Calculated properties

optB88-vdW//rev-vdW-DF2 predicts that an adlayer of atomic C on Al/Cu-terminated θ-CuAl₂(101) (slab area 1.41 × 10⁻¹⁴ cm² per cell) (remark: not checked against measurements; the surface itself rearranges; may be far too high, as forms that rebuild the surface were set aside) has an average formation energy per adsorbate at a coverage of 8.5 nm⁻², relative to gas-phase CH₄ and H₂ of 1.89 eV.

RPBE//rev-vdW-DF2 predicts that P overlayer of adatoms on Al-terminated NiAl(100) (slab area 1.0 × 10⁻¹⁴ cm² per cell) (remark: not checked against measurements) has an average formation energy per adsorbate at a coverage of 1.0 nm⁻², relative to gas-phase PH₃ and H₂ of -1.74 eV, an average formation energy per adsorbate at a coverage of 4.0 nm⁻², relative to gas-phase PH₃ and H₂ of -1.44 eV, an average formation energy per adsorbate at a coverage of 6.0 nm⁻², relative to gas-phase PH₃ and H₂ of -1.06 eV, an average formation energy per adsorbate at a coverage of 10.0 nm⁻², relative to gas-phase PH₃ and H₂ of -0.59 eV, an average formation energy per adsorbate at a coverage of 12.1 nm⁻², relative to gas-phase PH₃ and H₂ of -0.45 eV and an average formation energy per adsorbate at a coverage of 13.1 nm⁻², relative to gas-phase PH₃ and H₂ of -0.35 eV.

r2SCAN+rVV10//rev-vdW-DF2 predicts that B adatom overlayer on Rh(100) (slab area 1.16 × 10⁻¹⁴ cm² per cell) (remark: the surface itself rearranges; may be far too high, as forms that rebuild the surface were set aside) has an average formation energy per adsorbate at a coverage of 23.2 nm⁻², relative to gas-phase BH₃ and H₂ of -1.60 eV.

optB88-vdW//rev-vdW-DF2 gives the (110) facet of RuAl, Al/Ru-terminated, with adsorbed NH₂ (slab area 1.01 × 10⁻¹⁴ cm² per cell) (remark: not checked against measurements) an average formation energy per adsorbate at a coverage of 1.0 nm⁻², relative to gas-phase NH₃ and H₂ of -0.63 eV, an average formation energy per adsorbate at a coverage of 3.9 nm⁻², relative to gas-phase NH₃ and H₂ of -0.56 eV, an average formation energy per adsorbate at a coverage of 5.9 nm⁻², relative to gas-phase NH₃ and H₂ of -0.51 eV, an average formation energy per adsorbate at a coverage of 7.9 nm⁻², relative to gas-phase NH₃ and H₂ of -0.48 eV, an average formation energy per adsorbate at a coverage of 9.9 nm⁻², relative to gas-phase NH₃ and H₂ of -0.41 eV and an average formation energy per adsorbate at a coverage of 11.8 nm⁻², relative to gas-phase NH₃ and H₂ of -0.36 eV.

optB88-vdW//rev-vdW-DF2 predicts that a layer of adsorbed CH₃O on Al-terminated D0₂₃-ZrAl₃(110) (slab area 1.47 × 10⁻¹⁴ cm² per cell) (remark: not checked against measurements; the surface itself rearranges) has a mean formation energy per adsorbate at 8.2 per nm², referenced to CH₄(g), H₂O(g) and H₂(g) of -0.46 eV and a mean formation energy per adsorbate at 10.9 per nm², referenced to CH₄(g), H₂O(g) and H₂(g) of -0.34 eV.

rev-vdW-DF2 predicts that an adlayer of OH on Al-terminated Ni2Al3(10-11) (1.21 nm² cell) (remark: not checked against measurements) has an average formation energy per adsorbate at a coverage of 0.8 nm⁻², relative to gas-phase H₂O and H₂ of -1.84 eV, an average formation energy per adsorbate at a coverage of 4.1 nm⁻², relative to gas-phase H₂O and H₂ of -1.71 eV, an average formation energy per adsorbate at a coverage of 5.8 nm⁻², relative to gas-phase H₂O and H₂ of -1.68 eV and an average formation energy per adsorbate at a coverage of 9.9 nm⁻², relative to gas-phase H₂O and H₂ of -1.65 eV.

rev-vdW-DF2 predicts that an adlayer of Me-amd on Al/Cu-terminated η2-CuAl(001) (axes b < c < a) (1.23 nm² cell, Me-amd: N,N'-dimethylacetamidinate) (remark: not checked against measurements) has a mean formation energy per adsorbate at 0.8 per nm², referenced to CH₄(g), NH₃(g) and H₂(g) of 2.12 eV, a mean formation energy per adsorbate at 1.6 per nm², referenced to CH₄(g), NH₃(g) and H₂(g) of 2.18 eV, a mean formation energy per adsorbate at 2.4 per nm², referenced to CH₄(g), NH₃(g) and H₂(g) of 2.26 eV, a mean formation energy per adsorbate at 3.2 per nm², referenced to CH₄(g), NH₃(g) and H₂(g) of 2.49 eV and a mean formation energy per adsorbate at 4.1 per nm², referenced to CH₄(g), NH₃(g) and H₂(g) of 3.06 eV.